Simulation summary

1. alpha-Al$_2$O$_3$, Y-Zr pair (Y$_{Al}$–Zr$_{Al}$), charge 0, spin 1/2, about C3 symmetry, nucleus: Y with 6 O at 2.08 to 2.28 Å, part of the defect, 2.86 Å from the atom with the most spin: HSE (remark: hardly checked against measurements for such a metal; the isotropic part lacks core polarization) smallest-magnitude principal component of A(⁸⁹Y) -5.07 MHz, ⁸⁹Y principal hyperfine coupling constant (intermediate in magnitude) -5.07 MHz, largest-magnitude principal component of A(⁸⁹Y) -7.72 MHz
2. cubic Y$_2$O$_3$, Ca-Zr pair (Ca$_{Y}$–Zr$_{Y}$), charge -1, spin 1/2, on the Y site with 6 O at a mean 2.28 Å and the Y site with 6 O at a mean 2.28 Å, about C1 symmetry, nucleus: Y with 6 O at 2.24 to 2.39 Å, 3.8 Å from the atom with the most spin: HSE (remark: hardly checked against measurements for such a metal; the orbital term is left out, and may be large; the isotropic part lacks core polarization) smallest-magnitude principal component of A(⁸⁹Y) -11.6 MHz, ⁸⁹Y principal hyperfine coupling constant (intermediate in magnitude) -12.9 MHz, largest-magnitude principal component of A(⁸⁹Y) -19.3 MHz